{"formula": "4H-SiC", "sg": "P63mc", "case": "interstitial P, 4H polytype, charge +1, no free-carrier scattering, 1e20 defects/cm³, averaged over directions", "xc": "PBEsol (partly with r2SCAN force constants) + T-matrix and Boltzmann transport", "remark": "the same calculation in r2SCAN missed its lab check on dopants that give free carriers; the defect's scattering is probably a little low; from a small supercell, whose images affect the defect strongly", "κ_L (300 K, massless defect, IFC perturbation only) [W/m-K]": 158}